Al3As3S2SeSi3 (No. 157)
functional: rev-vdW-DF2
cell volume per atom: 23.3 Å³ per atom